First-principles data

gaseous ZrEtCl3, name: trichloro(ethyl)zirconium; ωB97X-D3(BJ); Hirshfeld charge q(Zr): 0.65 e; net Hirshfeld charge on the Et ligand: -0.11 e; Hirshfeld net atomic charge on each chlorine: -0.18 e
gaseous ZrCpBr, name: bromo(cyclopentadienyl)zirconium; ωB97X-D3(BJ); Hirshfeld charge q(Zr): 0.39 e; Hirshfeld partial charge on the cyclopentadienyl (Cp) ligand: -0.12 e; Hirshfeld charge q(Br): -0.28 e; Hirshfeld spin population on the Zr atom: 1.71; Hirshfeld spin population of the cyclopentadienyl (Cp) group: 0.26; Hirshfeld spin population on the Br atom: 0.04
gaseous ZrOBr2, name: dibromooxozirconium; ωB97X-D3(BJ); Hirshfeld charge q(Zr): 0.85 e; Hirshfeld charge q(O): -0.44 e; Hirshfeld net atomic charge on each bromine: -0.20 e
gaseous ZrCl4(NHMe2)⁻, doublet, anion of: tetrachloro(dimethylamine)zirconium; ωB97X-D3(BJ); Hirshfeld charge q(Zr): 0.33 e; least positive Hirshfeld partial charge among the chlorine atoms: -0.39 e; highest Hirshfeld charge on any Cl atom: -0.34 e; Hirshfeld charge on the dimethylamine ligand: 0.06 e; Hirshfeld spin population on the Zr atom: 0.80; Hirshfeld spin population on each Cl atom: 0.05